{"formula": "stepped (000-1) surface of 4H-SiC (bilayer step height), all other surface sites capped by H", "case": "reaction SiH2(g) → SiH2* (addition to dangling bonds; the Si atom bridges the two sites) at two neighbouring atoms of a step's edge (bare Si and bare Si), in-plane supercell area 2.62 nm²", "xc": "r2SCAN+rVV10", "remark": "not checked against measurements; a structure isn't fully relaxed; its electronic state is in doubt", "overall reaction energy, from the separated reactants to the product [eV]": -4.25}
{"formula": "Si(111) surface with each topmost Si atom bonded to one H atom", "case": "etch step (*Si)3Si• + FNO(g) → (*Si)3SiF + NO(g) (the dangling bond taking F from FNO), A_cell = 1.15 nm²", "xc": "HSE06-D3(BJ)//r2SCAN+rVV10 with a ωB97M-V cluster correction", "remark": "not checked against measurements; other bonds change too", "energy of the separated products relative to the separated reactants [eV]": -3.25, "energy change on forming the adsorbed products from the separated reactants [eV]": -3.74, "energy required to desorb the volatile reaction product [eV]": 0.50}
{"formula": "gas-phase reaction ZnMeCl → ZnMe + Cl", "xc": "ωB97M-V//PBE0-D3(BJ)", "bond dissociation enthalpy (BDE) at 298 K [kJ/mol]": 458.8, "Gibbs energy change on reaction at 298 K and 1 bar [kJ/mol]": 420, "Gibbs energy change on reaction at 500 K and 1 bar [kJ/mol]": 393, "Gibbs energy change on reaction at 700 K and 1 bar [kJ/mol]": 366}
{"formula": "one Ta atom on free-standing pristine monolayer 1T-HfS2", "case": "where it lands", "xc": "r2SCAN+rVV10", "Bader charge on the Ta atom [e]": 1.13, "Hirshfeld-partitioned spin magnetization on Ta [μB]": 0.41, "total magnetisation [μB]": 1, "minimum Ta–S separation [Å]": 2.33, "minimum Ta–Hf separation [Å]": 2.96}